Computed values

Na2VO(SO4)2 (Cc, No. 9)
functional: r2SCAN+U+rVV10
remark: the magnetic order is undecided
largest atomic magnetic moment: 0.71 μ_B
magnetization: 0.00 T
FM stabilisation energy against the most favourable competing order: 0.0 meV per magnetic atom

Ca2Mg4NiSe7 (R-3m)
functional: r2SCAN
largest atomic magnetic moment: 1.44 μ_B
magnetization: 0.00 T
FM stabilisation energy against the most favourable competing order: -10 meV per magnetic atom